Computed values

TiTa2W2Cr in C2/m | r²SCAN | calculated band gap 0.00 eV